DFT results

With PBE+U, we obtain for KCrSnO4 (space group Cc) a largest on-site spin moment of 2.860 Bohr magnetons.
Calculations on TiSi5C6 (space group P31m) with PET-OMat-S (machine-learned potential) yield a volume of 10.9 Å3/atom.
Calculations on YScInN3 (space group P3m1) (on the lattice of YScGaN3) with DFT (PBE) yield a theoretical direct band gap of 2.018 eV.
Calculations on Zn7SSe6 (space group Imm2) (-1.2% uniaxial strain along [100]) with Stillinger-Weber (force field) yield a volume of 22.3 Å3/atom.
Calculations on ordered AlP0.8As0.2 (space group Imm2) with PBE+D3(BJ) (remark: doubtful) yield a me* of 0.32 m_0.
With DFT (PBEsol), we obtain for ordered Cu3Sn0.5Si0.5 (space group Pmm2) (-1.2% [010] uniaxial strain) a distance from copper to the furthest atom in its first coordination sphere of 2.927 Å and a mean transverse normal strain of 0.437 %.
With SevenNet-l3i5 (machine-learned potential), we obtain for BaCaZr2O6 (space group P4/mmm) (on the lattice of BaSrZr2O6) a C44 of 47.06 GPa, a Hill-averaged Poisson ratio of 0.290, a speed of sound (longitudinal, polycrystalline) of 6.914 km/s, an isotropic aggregate VS of 3.763 km/s and a Debye temperature ΘD from the average sound velocity of 505.7 K.
Calculations on LiHNb2O6 (space group R3) (at 3 GPa) with TPSS yield a directionally averaged hole effective mass (harmonic mean) of 1.671 m_0.
With DFT (PBE), we obtain for RbCs2F3 (space group I4/mmm) (+1.2% (110) biaxial strain) a static dielectric constant κ of 11.8.
With SevenNet-l3i5+D3(BJ) (machine-learned potential), we obtain for tetradymite-type Sb2SeTe2 (under biaxial strain of +2% in the (0001) plane, other dimensions fixed) a total energy per atom referenced to zero strain of 6.563 meV per atom and a half-trace of the in-plane stress tensor (compression negative) of 1.690 GPa.
Calculations on hcp Mg (space group P63/mmc) (+1.5% uniaxial strain along [11-20]) with DFT (LDA) (remark: without LO-TO splitting) yield a highest-frequency Γ mode without LO–TO splitting of 267 cm⁻¹. When unstrained Mg (hcp, P63/mmc) is measured, the highest zone-centre phonon is 7.23 THz (290 K, Γ3+ mode, from force-constant fit to measured phonon data).
With DFT (PBE), we obtain for SbGa3N4 (space group Pm) a volume of 13.2 Å3/atom.